First-principles data

At the r2SCAN+SOC level, KHClI (Pm) (under an applied pressure of 4 GPa) shows a theoretical electronic band gap of 4.02 eV.

At the optB88-vdW level, Pt5AlGa (P4/mmm) shows a theoretical electronic band gap of 0.00 eV.

At the r2SCAN+D4 level, Cs4KCuO2Se (P4/mmm) shows a theoretical electronic band gap of 1.09 eV.

According to SCAN+rVV10, BaAlGaSn2 (I-4m2) (on the lattice of BaMgGaSn2) has a theoretical electronic band gap of 0.00 eV.